- chalcopyrite ZnGeP₂ (I4̄2d, No. 122), +3% axial strain along [110] at fixed cross-section: PET-OMAD-S (machine-learned potential) E_strain 8.079 meV per atom, σ_uniaxial (tensile > 0) 4.247 GPa
- MnFe6Ge (P-6m2), +3.6% uniaxial strain along [11-20]: SevenNet-0 (machine-learned potential) E_strain -12.61 meV per atom, σ_uniaxial (tensile > 0) 0.890 GPa
- C1 Mg1 Ti2 (R3̄m, No. 166), [112̄0], [0001] shear strain component = +1.8%: SevenNet-0 (machine-learned potential) E_strain 0.365 meV per atom, shearing stress (τ) 0.421 GPa
- spinel MgTi₂O₄, under biaxial strain of -1.2% in the (111) plane: PET-OMat-S (machine-learned potential) E_strain 2.307 meV per atom, mean in-plane stress (negative in compression) -2.861 GPa
- NpSO5, sheet, +3.6% biaxial strain in its plane: SevenNet-0+D3(BJ) (machine-learned potential) E_strain 6.939 meV per atom, mean normal membrane stress (tension positive) 1.018 N/m
- chlorothiazide form I (C₇H₆ClN₃O₄S₂), +1.5% (001) biaxial strain, out-of-plane dimension fixed: r2SCAN+D3(BJ)-ATM E_strain 0.517 meV per atom, mean in-plane stress (negative in compression) 0.466 GPa
- Cu1 F4 Pt1 (Immm, No. 71), +1.5% [100] uniaxial strain: PET-OMat-S (machine-learned potential) E_strain 0.419 meV per atom, σ_uniaxial (tensile > 0) 0.652 GPa
- cinnabar CdTe (P3121), +1.5% shear strain between [11-20] and [1-100]: LDA E_strain -5.703 meV per atom, shearing stress (τ) 0.270 GPa